Computed values

Q: What does DFT-PBEsol give for hexagonal CaZnGe [#194]?
A: The mean atomic volume is 21 Å³/atom.

Q: What does evGW0@PBEsol give for Sr4Li4Cu3AgO8 [Pm]?
A: The computed electronic band gap is 3.1 eV.

Q: What does r2SCAN+rVV10 give for a Ga(As) center (next to 6 Nb) in hexagonal TaNbCAs [#187] (1 in 8)?
A: The substitution energy is 0.8 eV.

Task: estimate the r2SCAN+rVV10+SOC result for a (110) slab of monoclinic Ba8Pt3Pd2 [#12] (7.6 Å film) (remark: doubtful: it includes the strain energy of another functional's geometry).
Answer: surface energy per unit area 0.5 J m-2

Q: What does MS1 give for rhombohedral Ca4Pt2Pd [#166]?
A: The DOS near EF (about ±0.2 eV) is 0.312 states/eV per atom.

Task: estimate the SOGGA result for a Bi(Sn) center in tetragonal Mg2ScSn [#123] (1 in 8) (remark: doubtful: it includes the strain energy of another functional's geometry).
Answer: substitution energy 0.5 eV

Task: estimate the hybrid DFT (HSE06) result for a neutral Ga(Rh) center in orthorhombic YRhGa [#62] (24-atom cell, from the pure elements) (remark: doubtful: it includes the strain energy of another functional's geometry).
Answer: defect formation enthalpy ΔHf 0.9 eV

Q: What does LDA (VWN) give for a Si(Ge) center in trigonal Zr3RuAl3Ge2 [#157] (1 in 6)?
A: The DOS near EF (about ±0.4 eV) is 0.550 states/eV per atom.

Q: What does DFT (r2SCAN) give for a neutral H(i) center in trigonal WSi2C3 [#156] (24-atom cell, from the pure elements)?
A: The defect formation enthalpy ΔHf is 0.2 eV.

Task: estimate the PBEsol+SOC result for a (100) slab of tetragonal uranium oxyselenide [#129] (3.8 Å film).
Answer: maximum spin magnetic moment on a single atom 1.652 μ_B and maximum absolute m_orb over all atomic sites 2.523 μ_B

Q: What does hybrid DFT (HSE06) give for a S(Se) center in rhombohedral AgCu8Se6 [#148] (1 in 12)?
A: The DOS near EF (about ±0.4 eV) is 0.394 states/eV per atom.

Task: estimate the optB86b-vdW result for a neutral Va(V) center (site 1 of 2) in tetragonal V5RhSi2 [#115] (32-atom cell).
Answer: DOS near EF (about ±0.4 eV) 0.803 states/eV per atom

Q: What does DFT-PBEsol give for a (100) film of V4N3 (about 8 Å thick, with Nb for the outermost V)?
A: The mean nearest-neighbour distance is 2.004 Å, the vertical height h between the lowest and highest atoms is 7.572 Å and the distance from a substituted site to the nearest host atom in the film is 2.019 Å.

Q: What does DFT (r2SCAN) give for tetragonal Li2MgGeS4 [#82]?
A: The computed widest DOS gap near the Fermi level EF is 3.372 eV and the computed HOMO-LUMO gap is 3.372 eV.

Task: estimate the SevenNet-0 (machine-learned potential) result for monoclinic TiSn7O16 [#5].
Answer: formation energy -1.8 eV/atom

Q: What does HSE12s give for rhombohedral VMo6 [#166]?
A: The DOS near EF (about ±0.4 eV) is 0.419 states/eV per atom.

Task: estimate the DFT (r2SCAN) result for a neutral Au vacancy in AuAg2In [P4/mmm] (32-atom cell).
Answer: average nearest-neighbor outward relaxation at the defect site -0.029 Å and maximum atomic displacement in the host lattice 0.093 Å

Q: What does DFT (r2SCAN) give for a neutral Va(K) center (site 1 of 2) in tetragonal K2TiWN4 [#82] (40-atom cell, from the pure elements)?
A: The defect formation enthalpy ΔHf is 3.0 eV.

Q: What does SOGGA give for a neutral O(i) center in cubic AgIn2 [#225] (24-atom cell)?
A: The DOS near EF (about ±0.4 eV) is 0.351 states/eV per atom.

Q: What does hybrid DFT (HSE06) give for a Sb(Cu) center in stannite Cu2HgSiTe4 [#121] (1 in 8)?
A: The computed HOMO-LUMO gap is 0.000 eV.

Task: estimate the SOGGA result for a neutral Va(P) center in tetragonal ThP2S6 [#84] (36-atom cell).
Answer: total magnetization of the cell 1 μ_B and maximum spin magnetic moment on a single atom 0.246 μ_B

Q: What does hybrid DFT (HSE06) give for a (010) slab of monoclinic Pb5SnTe6 [#12] (13.6 Å film)?
A: The computed smallest direct gap is 1.192 eV.

Q: What does DFT (r2SCAN) give for a neutral Ga vacancy (next to 2 P and 2 Sb) in Ga2Al2P3Sb [Amm2] (32-atom cell)?
A: The average nearest-neighbor outward relaxation at the defect site is -0.257 Å and the maximum atomic displacement in the host lattice is 0.492 Å.

Task: estimate the PET-OMat-S (machine-learned potential) result for hexagonal Ba2AgAuAs2 [#187].
Answer: mean atomic volume 28 Å³/atom